Computed values

r2SCAN gives AlW2Ge3 (P4mm) a field gradient Vzz (Al) of -1.62 ×10²¹ V/m², a field gradient's asymmetry (Al) of 0.00, a quadrupole coupling size (Al) of 5.73 MHz and a highest NQR line (Al) of 1.72 MHz. r2SCAN predicts that Mg5Sc (Cmmm) has a field gradient Vzz (Sc) of -1.76 ×10²¹ V/m², a field gradient's asymmetry (Sc) of 0.12, a quadrupole coupling size (Sc) of 9.37 MHz and a highest NQR line (Sc) of 2.00 MHz. r2SCAN gives Ni2RuZnN (P4/mmm) a field gradient Vzz (N) of -2.75 ×10²¹ V/m², a field gradient's asymmetry (N) of 0.00, a quadrupole coupling size (N) of 1.36 MHz and a highest NQR line (N) of 1.02 MHz. r2SCAN+rVV10 predicts that RbNaLiBi (R3m) has a field gradient Vzz (Bi) of 20.5 ×10²¹ V/m², a field gradient's asymmetry (Bi) of 0.00, a quadrupole coupling size (Bi) of 209 MHz and a highest NQR line (Bi) of 34.9 MHz. r2SCAN+rVV10 predicts that Np2ScK3Te6 (C2/m) has a field gradient Vzz (Sc) of -0.33 ×10²¹ V/m², a field gradient's asymmetry (Sc) of 0.65, a quadrupole coupling size (Sc) of 1.75 MHz and a highest NQR line (Sc) of 0.358 MHz. r2SCAN+rVV10 gives SnIn2Te4 (P-42m) a field gradient Vzz (In) of 3.46 ×10²¹ V/m², a field gradient's asymmetry (In) of 0.72, a quadrupole coupling size (In) of 64.7 MHz, a highest NQR line (In) of 10.3 MHz, a field gradient Vzz (Sn) of -2.67 ×10²¹ V/m² and a field gradient's asymmetry (Sn) of 0.00. r2SCAN gives Ni11Y3Ge4 (P6_3/mmc) a field gradient Vzz (Y) of -2.00 ×10²¹ V/m² and a field gradient's asymmetry (Y) of 0.62. r2SCAN+rVV10 gives Bi3Pd (Im-3) a field gradient Vzz (Bi) of -14.4 ×10²¹ V/m², a field gradient's asymmetry (Bi) of 0.78, a quadrupole coupling size (Bi) of 147 MHz and a highest NQR line (Bi) of 23.2 MHz.